RPBE//r²SCAN+rVV10 predicts that the etch step (*O)Si(CH3)3 + HF(g) → (*O)SiF(CH3)2 + CH4(g) (HF replacing CH3) on α-cristobalite SiO2(101) with 2.4 OSiMe3 and 2.4 OH per nm² (1.63 nm² cell) (remark: r2SCAN+rVV10 missed its lab check on barriers) has an activation energy E<sub>a</sub>, referenced to the adsorbed state of 1.65 eV, a TS energy relative to separated reactants of 1.66 eV and a reverse barrier from the adsorbed products of 3.30 eV.